We ran r²SCAN + T-matrix on the point defect Ta_{Zn} in wurtzite ZnO (charge +3) (remark: not checked against measurements; the defect's scattering is probably a little low; a charged defect's resonance can depend on the cell's size) and found that its lowest-lying phonon scattering resonance frequency, phase-shift derived, sharp or broad is 1.2 THz.

We ran RPBE//rev-vdW-DF2 on the reaction Si2H6* → SiH3SiH2* + H* on Si-terminated tetragonal MoSi2(112) precovered with 6.5 Br per nm² (1.24 nm² cell) (remark: the surface itself rearranges; the layer has a lower arrangement that the search missed; the reactant is unbound in this method, so this means little) and found that its forward activation barrier from the adsorbed reactant is 1.79 eV.